Simulation summary

compound  system  method  ⁶⁹Ga quadrupole coupling constant [MHz]  EFG asymmetry parameter η  Voronoi spin population of the atom [electrons]  integrated s spin density inside the atomic PAW sphere [electrons]  p-orbital spin population in the atom's PAW sphere [electrons]  d-orbital spin population in the atom's PAW sphere [electrons]
α-gallium(III) nitride  Cd–Zn defect pair (CdGa–ZnGa), charge -1, spin 1/2, about C1 symmetry, nucleus: Ga with 4 N at 1.92 to 1.96 Å, 3.54 Å from the atom with the most spin  hybrid DFT (HSE06)  -9.36  0.11  -0.003  -0.001  -0.002  0.001